Simulation summary

Within r2SCAN+D3(BJ)-ATM, triclinic C₁₈H₁₀Cl₂ (P1̄) (at 3 GPa) is found to have a harmonic mean of the directional hole effective masses of 2.096 m0.
Tl2InBr4Cl (I4mm) was studied in MVS (remark: doubtful), where its harmonic mean of the directional hole effective masses equals 1.168 m0.
Within DFT-r2SCAN, tetragonal Zn₂SiTe₄ (I4̄2m) (remark: doubtful) is found to have a harmonic mean of the directional hole effective masses of 1.041 m0.
C14H18Br2N2Pd (P-1) (at 6 GPa) was studied in rVV10 (remark: doubtful), where its harmonic mean of the directional hole effective masses equals 3.717 m0.
Within PBEsol+D3, SBr3 (Cm) is found to have a harmonic mean of the directional hole effective masses of 3.380 m0.
C2N4O4S3 (C2/c) was studied in r2SCAN+D3(BJ), where its harmonic mean of the directional hole effective masses equals 3.264 m0.
Within DFT (LDA), rhombohedral Li₂SiTeO₆ (R3) is found to have a harmonic mean of the directional hole effective masses of 2.784 m0.
trigonal NiPtO₄ (P3̄m1) (-1% uniaxial strain along [0001]) was studied in TM (remark: doubtful: the gap is so narrow that the bands may be inverted), where its harmonic mean of the directional hole effective masses equals 2.416 m0.
CaIn2Se4 (P-42m) was studied in DFT-HSE06 (remark: doubtful), where its harmonic mean of the directional hole effective masses equals 1.605 m0.
orthorhombic Ba₃SrSn₂O₈ (Amm2) was studied in DFT-PBEsol (remark: doubtful), where its harmonic mean of the directional hole effective masses equals 1.413 m0.
Within GLLB-SC, orthorhombic Ga₂SeTe₂ (Imm2) (+2.25% uniaxial strain along [100]) is found to have a harmonic mean of the directional hole effective masses of 0.359 m0.
Within r2SCAN+D3(BJ), monoclinic CI₃F₃Si (C2/m) (at 3 GPa) is found to have a harmonic mean of the directional hole effective masses of 1.424 m0.
Within DFT-PBEsol, hexagonal CsNaPdSi₂ (P6̄m2) is found to have a harmonic mean of the directional hole effective masses of 0.434 m0, a Hill-averaged shear modulus G_H of 8.79 GPa, an isotropic Young's modulus in the Voigt–Reuss–Hill (VRH) scheme of 23.36 GPa and an isotropic Poisson ratio (VRH) of 0.328.
triclinic nitrogen dioxide (P1̄) (at 3 GPa) was studied in AK13 (remark: doubtful), where its harmonic mean of the directional hole effective masses equals 2.039 m0.
Within rev-vdW-DF2, monoclinic Hf₄SnS₁₀ (C2/m) is found to have a harmonic mean of the directional hole effective masses of 0.739 m0.
Within DFT-r2SCAN, orthorhombic Zn₆Hg₂S₆TeSe (Imm2) (-0.8% biaxial strain in the (001) plane) is found to have a harmonic mean of the directional hole effective masses of 0.293 m0, a ΔE vs. the undeformed cell of 0.712 meV per atom and a mean in-plane stress (negative in compression) of -0.588 GPa.